First-principles data

- tetragonal K2BaPtO4 (space group I-4m2): GGA-PBEsol (remark: doubtful: a missing or small moment may come from starting with too little spin, or none) ΔEf -1.49 eV atom⁻¹
- tetragonal SrAgAsS4 (space group I-4), fixed BaAgAsS4 cell: HSE theoretical direct gap Eg,dir 3.072 eV
- CsKGe2Sb2 (space group P3m1): HSE theoretical energy gap 0.51 eV
- orthorhombic Lu3FeO6 (space group Cmc2_1): GGA-PBEsol average volume per atom 12.4 Å^3/atom
- trigonal Sb2AlNAs2 (space group P-3m1): PET-OMAD-S (machine-learned potential) isotropic shear modulus μ (Hill approximation) 30.46 GPa, VRH Young's modulus 82.33 GPa, c11 128.0 GPa, c12 86.01 GPa, c13 69.63 GPa, c33 125.4 GPa
- tetragonal C4H12Br2CuN20 (space group P4nc), fixed C4H12Cl2CuN20 cell: LDA maximum local spin moment 0.578 μB
- rhombohedral Si3H12AlN (space group R3m): rVV10 theoretical energy gap 4.28 eV
- monoclinic CaFeNiSi2 (space group C2): GGA-PBEsol DOS near EF (about ±0.4 eV) 0.611 states/eV per atom, configurational energy (I-4m2 ordering taken as zero) 1.533 meV per atom
- trigonal V2IrNi2Si4 (space group P3m1), +1% uniaxial deformation along [0001]: GGA-PBEsol lattice parameter a 3.814 Å, c lattice constant 10.09 Å, density 6.848 g/cm³, mean distance to the closest neighbouring atom 2.366 Å, min. Ni–1NN distance 2.339 Å, longest Ni–neighbour distance in the first coordination sphere 2.437 Å
- tetragonal Ti2ZnGa (space group P4/mmm): rSCAN theoretical energy gap 0.00 eV
- Sc3Ag3VTe8 (space group R-3m): HSE DOS near EF (about ±0.4 eV) 0.195 states/eV per atom, spin polarization near EF 10.85 %, maximum local spin moment 2.016 μB
- tetragonal NbF5 (space group P4/n), 3 GPa: HSE06+D3 dilatation ΔV/V -12.65 %
- V3Pt (space group Pm-3m): LDA ΔEf -0.24 eV atom⁻¹
- orthorhombic V2Co3 (space group Cmcm): PBEsol+SOC theoretical energy gap 0.00 eV
- orthorhombic ScIn2YN4 (space group Pmm2): MACE-MPA-0 (machine-learned potential) (remark: without LO-TO splitting) highest-frequency Γ mode without LO–TO splitting 567 cm^-1
- rhombohedral ordered ZnS0.5Se0.5 (space group R3m): MACE-MPA-0 (machine-learned potential) average volume per atom 22.0 Å^3/atom